Simulation summary

* MoBiO$_4$ [Cmcm, #63]: r²SCAN (remark: without scattering by electrons; metallic, and in good metals electrons carry most of the heat; the lattice part leaves out scattering by electrons, so may be too high) κ$_{lat}$ along the a axis at 300 K from the phonon Boltzmann equation in r2SCAN 6.98 W/(m·K), b-axis lattice thermal conductivity at 300 K from the Boltzmann transport equation with r2SCAN 2.15 W/(m·K), lattice thermal conductivity κ$_L$ in the c direction at 300 K from the phonon BTE with the r2SCAN functional 3.20 W/(m·K), κ$_L$ (avg., isotopically pure, 300 K, r2SCAN-BTE) 4.13 W/(m·K), κ$_L$ along the highest-κ direction at 300 K (r2SCAN, BTE) 6.98 W/(m·K)